Calculated properties

rev-vdW-DF2 gives an ordered monolayer of the aminosilane C10H17NSi (O-H* + R-SiMe2(NMe2) → O-SiMe2R* + HNMe2, R = phenyl) on hydroxylated α-Al$_{2}$O$_{3}$(0001) surface with 15.3 bridging OH groups per nm² (Γ = 3.41 molecules nm⁻², 2/cell) (remark: this kind of calculation missed its lab check; includes a rearrangement of the surface) a monolayer thickness (top atom of the uncoated surface to top atom of the molecules, excluding H) of 6.1 Å.
rev-vdW-DF2 gives an ordered monolayer of the amine C12H27N (R-NH2 → RNH2*, R = dodecyl) on Mo(110) (clean surface) (Γ = 3.58 molecules nm⁻², 1/cell) (remark: this kind of calculation missed its lab check) a monolayer thickness (top atom of the uncoated surface to top atom of the molecules, excluding H) of 11.9 Å.
rev-vdW-DF2 gives an ordered monolayer of the sulfonic acid C4H10O3S (R-SO3H → RSO3* + H*, R = butyl, H* on a surface anion) on bare anatase TiO2(101) (3.45 molecules per nm², 2 per cell) (remark: this kind of calculation missed its lab check) a monolayer thickness (top atom of the uncoated surface to top atom of the molecules, excluding H) of 5.9 Å.
rev-vdW-DF2 predicts that an ordered monolayer of the thiol C11H24S (R-SH → RS* + ½ H2, R = undecyl) on bare Cu(100) (3.94 molecules per nm², 1 per cell) (remark: this kind of calculation missed its lab check; without the metal adatoms that real thiolates bind) has a monolayer thickness (top atom of the uncoated surface to top atom of the molecules, excluding H) of 11.7 Å.
rev-vdW-DF2 gives an ordered monolayer of the alkyne C6H10 (R-C≡CH → RCC* + ½ H2, R = butyl) on bare W(110) (4.72 molecules per nm², 1 per cell) (remark: this kind of calculation missed its lab check) a monolayer thickness (top atom of the uncoated surface to top atom of the molecules, excluding H) of 6.0 Å.
rev-vdW-DF2 gives an ordered monolayer of the phosphonic acid C10H6F17O3P (R-PO(OH)2 → RPO3* + H2, R = 1H,1H,2H,2H-perfluorodecyl) on clean (100) facet of TiN (Γ = 3.74 molecules nm⁻², 2/cell) (remark: this kind of calculation missed its lab check) a monolayer thickness (top atom of the uncoated surface to top atom of the molecules, excluding H) of 15.6 Å.
rev-vdW-DF2 gives an ordered monolayer of the amine C10H6F17N (R-NH2 → RNH2*, R = 1H,1H,2H,2H-perfluorodecyl) on clean (111) facet of Cu$_{2}$O (Γ = 1.61 molecules nm⁻², 1/cell) (remark: this kind of calculation missed its lab check; a non-stoichiometric surface may be more stable; includes a rearrangement of the surface; the reference surface relaxed to a lower form) a monolayer thickness (top atom of the uncoated surface to top atom of the molecules, excluding H) of 7.2 Å.